DFT (r2SCAN) predicts that LaRu2AsSi (I4mm) has a R(589 nm) of 45.05 %, an index of refraction n for 589 nm light of 3.645, a 589 nm extinction coefficient of 2.227, an index of refraction n for 193 nm light of 2.034 and a 193 nm extinction coefficient of 1.998.